DFT-HSE06 gives Mg2HgS3 in Fdd2 a calculated E<sub>g</sub> (direct) of 2.75 eV, a calculated band gap including spin-orbit coupling of 2.74 eV, a crystallographic density D<sub>x</sub> of 4.04 g/cm^3 and an E<sub>hull</sub> (compound itself excluded from the hull) of 15 meV atom⁻¹. DFT-HSE06 predicts that YSeI in Pmmn has a calculated E<sub>g</sub> (direct) of 3.06 eV.